Computed values

compound & symmetry & system & method & remark & result \\
\hline
Ti2SiTe6 & C2/m, monoclinic & under biaxial strain of +1% in the (001) plane & PBEsol & - & density of states within about 0.2 eV of the Fermi level 0.461 states/eV per atom \\
GeSe2 & - & sheet & r2SCAN & doubtful: the gap is so narrow that the bands may be inverted & hole mass (harmonic mean over directions) 0.276 m_e \\